DFT results

(2×1)-reconstructed Si(100) surface with each dimer atom capped by one H, V atom (in C6H14O3V; bonded to 3 O, and to Si of the surface) of the adsorbed product of the step Si-H* + VO(OiPr)3 → Si-VO(OiPr)2* + iPrOH, at a coverage of 0.85/nm² by HSE06 ΔSCF on r2SCAN+rVV10 geometries (remark: its lab check passed, but had no case like this; its calibration, in a metal, may not carry over; the product may have lower forms; less sure, as electrons probably drifted into a level that the hole pulls down; less sure for a transition metal in a compound) => V 2p3/2 BE (vs. E_vac of the adsorbate-free surface, one-point calibration to experiment) 520.11 eV